IrLa3Si6O18 (P3)
functional: r2SCAN
magnetization M: 0.0 μB per atom